Calculated properties

Formula & Symmetry & Case & Functional & Result \\
\hline
Sb & Cmce, #64 & - & r²SCAN+rVV10 & layer electron affinity 3.73 eV; layer thickness between outermost nuclei 2.78 Å; layer spacing in the crystal 6.16 Å; shortest contact between layers 4.00 Å \\
Pb2HgO2Cl2 & C2/m, #12 & - & r²SCAN+rVV10 & layer electron affinity 2.95 eV; layer thickness between outermost nuclei 4.31 Å; layer spacing in the crystal 6.57 Å; shortest contact between layers 3.39 Å \\
GaVSe3 & P21/m, #11 & - & r²SCAN+rVV10 & layer electron affinity 5.11 eV; layer thickness between outermost nuclei 7.06 Å; layer spacing in the crystal 9.82 Å; shortest contact between layers 3.69 Å \\
MnPtTe4 & C2/m & - & r²SCAN+rVV10 & layer electron affinity 4.55 eV; layer thickness between outermost nuclei 2.96 Å; layer spacing in the crystal 5.55 Å; shortest contact between layers 3.46 Å \\
BaRe2O8 & P-3m1, #164 & - & r²SCAN+rVV10 & layer electron affinity 4.09 eV; layer thickness between outermost nuclei 7.16 Å; layer strain when freed 0.7 %; layer spacing in the crystal 4.85 Å; shortest contact between layers 3.08 Å \\
KSnBr2F & P21/m, #11 & - & r²SCAN+rVV10 & layer electron affinity 2.53 eV; layer thickness between outermost nuclei 5.97 Å; layer spacing in the crystal 8.11 Å; shortest contact between layers 3.68 Å \\
Pb(AsF6)2 & P-4m2, #115 & - & r²SCAN+rVV10 & layer electron affinity 4.20 eV; layer thickness between outermost nuclei 7.43 Å; layer strain when freed -0.5 %; layer spacing in the crystal 7.56 Å; shortest contact between layers 2.91 Å \\
ZnSbO2Cl & P21/m, #11 & - & r²SCAN+rVV10 & layer electron affinity 3.68 eV; layer thickness between outermost nuclei 5.65 Å; layer spacing in the crystal 5.69 Å; shortest contact between layers 3.14 Å \\
CaAgSeI & R-3m, #166 & - & r²SCAN+rVV10 & layer electron affinity 4.22 eV; layer thickness between outermost nuclei 10.65 Å; layer strain when freed 0.0 %; layer spacing in the crystal 14.13 Å; shortest contact between layers 4.29 Å \\
Sr2Bi2S5 & P-3m1, #164 & - & r²SCAN+rVV10 & layer electron affinity 5.02 eV; layer thickness between outermost nuclei 13.53 Å; layer strain when freed -0.2 %; layer spacing in the crystal 16.23 Å; shortest contact between layers 3.63 Å \\
Sb2OTe2 & C2/m, #12 & - & r²SCAN+rVV10 & layer electron affinity 3.71 eV; layer thickness between outermost nuclei 4.01 Å; layer spacing in the crystal 5.85 Å; shortest contact between layers 3.70 Å \\
TaTe2 & P63/mmc & layer: kind 2 of 2 & r²SCAN+rVV10 & layer electron affinity 4.97 eV; layer thickness between outermost nuclei 3.66 Å; layer spacing in the crystal 6.91 Å; shortest contact between layers 3.93 Å \\
RbUOBr4 & C2/m, #12 & - & r²SCAN+rVV10 & layer electron affinity 5.41 eV; layer thickness between outermost nuclei 3.81 Å; layer spacing in the crystal 6.39 Å; shortest contact between layers 3.86 Å \\
Pd(IO3)2 & Pbca, #61 & - & r²SCAN+rVV10 & layer electron affinity 4.48 eV; layer thickness between outermost nuclei 6.09 Å; layer spacing in the crystal 7.44 Å; shortest contact between layers 2.71 Å \\
PbSnBrCl3 & Cmcm, #63 & - & r²SCAN+rVV10 & layer electron affinity 4.13 eV; layer thickness between outermost nuclei 9.11 Å; layer spacing in the crystal 8.53 Å; shortest contact between layers 3.66 Å \\
CeS2I2 & P-1 & - & r²SCAN+rVV10 & layer electron affinity 5.54 eV; layer thickness between outermost nuclei 4.07 Å; layer spacing in the crystal 6.88 Å; shortest contact between layers 3.65 Å \\